First-principles data

cubic YbHg(111) on top of trigonal MgAl₂C₂(0001) by r²SCAN+rVV10 -> shortest interatomic distance across the interface 2.73 Å, interfacial dipole 0.41 eV
cubic SrMg(111) on top of cubic MgTe₂(100) by r²SCAN+rVV10 -> shortest interatomic distance across the interface 2.85 Å, interfacial dipole -1.98 eV